With r²SCAN, we obtain for Zn3Rh4Nb [P4/mmm] an intraband plasma frequency of 3.63 eV, a root-mean-square Fermi velocity of 5.21 ×10⁵ m/s, a ρ_0 × λ of 21.7 ×10⁻¹⁶ Ω m², a lowest free-carrier plasma energy of 3.46 eV, a largest principal plasma frequency of 3.96 eV and an electrical resistivity times electron mean free path (ρ·λ) for transport along the best axis of 18.6 ×10⁻¹⁶ Ω m².
With r²SCAN, we obtain for AlRu2Si [P4/mmm] an intraband plasma frequency of 6.57 eV, a root-mean-square Fermi velocity of 7.11 ×10⁵ m/s, a ρ_0 × λ of 9.47 ×10⁻¹⁶ Ω m², a lowest free-carrier plasma energy of 6.53 eV, a largest principal plasma frequency of 6.59 eV and an electrical resistivity times electron mean free path (ρ·λ) for transport along the best axis of 9.27 ×10⁻¹⁶ Ω m².
Calculations on Pa2H5 [Ibam] with r²SCAN yield an intraband plasma frequency of 3.33 eV, a root-mean-square Fermi velocity of 2.99 ×10⁵ m/s, a ρ_0 × λ of 13.9 ×10⁻¹⁶ Ω m², a lowest free-carrier plasma energy of 3.03 eV, a largest principal plasma frequency of 3.50 eV and an electrical resistivity times electron mean free path (ρ·λ) for transport along the best axis of 12.4 ×10⁻¹⁶ Ω m².
Calculations on AlAu3Ba [Immm] with r²SCAN yield an intraband plasma frequency of 3.88 eV, a root-mean-square Fermi velocity of 6.14 ×10⁵ m/s, a ρ_0 × λ of 22.0 ×10⁻¹⁶ Ω m², a lowest free-carrier plasma energy of 3.32 eV, a largest principal plasma frequency of 4.29 eV and an electrical resistivity times electron mean free path (ρ·λ) for transport along the best axis of 18.5 ×10⁻¹⁶ Ω m².
Calculations on FeNi14P [P4/mmm] with r²SCAN yield an intraband plasma frequency of 3.97 eV, a root-mean-square Fermi velocity of 2.37 ×10⁵ m/s, a ρ_0 × λ of 10.4 ×10⁻¹⁶ Ω m², a lowest free-carrier plasma energy of 3.97 eV, a largest principal plasma frequency of 3.98 eV and an electrical resistivity times electron mean free path (ρ·λ) for transport along the best axis of 10.1 ×10⁻¹⁶ Ω m².
With r²SCAN, we obtain for PdCu3Ga8 [Pm-3m] an intraband plasma frequency of 7.21 eV, a root-mean-square Fermi velocity of 10.3 ×10⁵ m/s and a ρ_0 × λ of 10.2 ×10⁻¹⁶ Ω m².
With r²SCAN, we obtain for VNi2Rh6 [C2/m] an intraband plasma frequency of 3.96 eV, a root-mean-square Fermi velocity of 2.59 ×10⁵ m/s, a ρ_0 × λ of 9.07 ×10⁻¹⁶ Ω m², a lowest free-carrier plasma energy of 3.68 eV, a largest principal plasma frequency of 4.26 eV and an electrical resistivity times electron mean free path (ρ·λ) for transport along the best axis of 7.84 ×10⁻¹⁶ Ω m².
Calculations on BaIrSb2 [R-3m] with r2SCAN+rVV10 yield an intraband plasma frequency of 3.33 eV, a root-mean-square Fermi velocity of 5.94 ×10⁵ m/s, a ρ_0 × λ of 26.9 ×10⁻¹⁶ Ω m², a lowest free-carrier plasma energy of 2.84 eV, a largest principal plasma frequency of 3.55 eV and an electrical resistivity times electron mean free path (ρ·λ) for transport along the best axis of 23.6 ×10⁻¹⁶ Ω m².
With r²SCAN, we obtain for Mg2YP2 [P-3m1] an intraband plasma frequency of 3.96 eV, a root-mean-square Fermi velocity of 6.65 ×10⁵ m/s, a ρ_0 × λ of 21.2 ×10⁻¹⁶ Ω m², a lowest free-carrier plasma energy of 0.77 eV, a largest principal plasma frequency of 4.82 eV and an electrical resistivity times electron mean free path (ρ·λ) for transport along the best axis of 14.3 ×10⁻¹⁶ Ω m².
Calculations on PtBa2Ge3 [Fmmm] with r²SCAN yield an intraband plasma frequency of 2.63 eV, a root-mean-square Fermi velocity of 3.82 ×10⁵ m/s, a ρ_0 × λ of 30.9 ×10⁻¹⁶ Ω m², a lowest free-carrier plasma energy of 1.45 eV, a largest principal plasma frequency of 3.06 eV and an electrical resistivity times electron mean free path (ρ·λ) for transport along the best axis of 23.5 ×10⁻¹⁶ Ω m².
With r²SCAN, we obtain for Ta2Mo [I4/mmm] an intraband plasma frequency of 6.70 eV, a root-mean-square Fermi velocity of 5.59 ×10⁵ m/s, a ρ_0 × λ of 6.93 ×10⁻¹⁶ Ω m², a lowest free-carrier plasma energy of 5.05 eV, a largest principal plasma frequency of 7.38 eV and an electrical resistivity times electron mean free path (ρ·λ) for transport along the best axis of 5.73 ×10⁻¹⁶ Ω m².
Calculations on MgBiSr2O6 [P21/c] with r²SCAN yield an intraband plasma frequency of 1.10 eV, a root-mean-square Fermi velocity of 1.01 ×10⁵ m/s, a ρ_0 × λ of 46.4 ×10⁻¹⁶ Ω m², a lowest free-carrier plasma energy of 0.81 eV, a largest principal plasma frequency of 1.37 eV and an electrical resistivity times electron mean free path (ρ·λ) for transport along the best axis of 32.8 ×10⁻¹⁶ Ω m².
Calculations on Y3PtIn3Si2 [P-62m] with r²SCAN yield an intraband plasma frequency of 3.28 eV, a root-mean-square Fermi velocity of 4.32 ×10⁵ m/s, a ρ_0 × λ of 21.7 ×10⁻¹⁶ Ω m², a lowest free-carrier plasma energy of 2.97 eV, a largest principal plasma frequency of 3.42 eV and an electrical resistivity times electron mean free path (ρ·λ) for transport along the best axis of 20.2 ×10⁻¹⁶ Ω m².
Calculations on Ga2PtIr [P4/mmm] with r²SCAN yield an intraband plasma frequency of 7.03 eV, a root-mean-square Fermi velocity of 10.5 ×10⁵ m/s, a ρ_0 × λ of 10.8 ×10⁻¹⁶ Ω m², a lowest free-carrier plasma energy of 5.65 eV, a largest principal plasma frequency of 9.18 eV and an electrical resistivity times electron mean free path (ρ·λ) for transport along the best axis of 6.57 ×10⁻¹⁶ Ω m².
With r²SCAN, we obtain for AlNi4Ce [Cmmm] an intraband plasma frequency of 3.46 eV, a root-mean-square Fermi velocity of 2.50 ×10⁵ m/s, a ρ_0 × λ of 11.9 ×10⁻¹⁶ Ω m², a lowest free-carrier plasma energy of 3.02 eV, a largest principal plasma frequency of 3.78 eV and an electrical resistivity times electron mean free path (ρ·λ) for transport along the best axis of 10.1 ×10⁻¹⁶ Ω m².
Calculations on PdNbTa [I4mm] with r²SCAN yield an intraband plasma frequency of 5.81 eV, a root-mean-square Fermi velocity of 5.00 ×10⁵ m/s, a ρ_0 × λ of 7.87 ×10⁻¹⁶ Ω m², a lowest free-carrier plasma energy of 5.29 eV, a largest principal plasma frequency of 6.05 eV and an electrical resistivity times electron mean free path (ρ·λ) for transport along the best axis of 6.80 ×10⁻¹⁶ Ω m².